We ran r2SCAN+D4 on Hf<sub>2</sub>Te<sub>7</sub> (space group No. 11) and found that its compression modulus is 19 GPa.
We ran r²SCAN on YBiSc2(BO3)4 (space group P1, No. 1) and found that its compression modulus is 111 GPa.
We ran r²SCAN on AlNi<sub>12</sub>Ti<sub>3</sub> (space group No. 229) and found that its compression modulus is 211 GPa.
When Ir2AgP2Cl (space group P4/nmm) is calculated with r²SCAN, the compression modulus is 56 GPa.
When Ti<sub>4</sub>GaGe<sub>2</sub>SbO<sub>16</sub> (space group No. 51) is calculated with r2SCAN+rVV10, the compression modulus is 215 GPa.
We ran r²SCAN on AgSbO3 (space group C2/m) and found that its compression modulus is 99 GPa.
When Co<sub>2</sub>Tc<sub>4</sub>Ti<sub>5</sub> (space group No. 63) is calculated with r²SCAN, the compression modulus is 201 GPa.
We ran r²SCAN on BeIrSr<sub>2</sub> (space group No. 160) and found that its compression modulus is 28 GPa.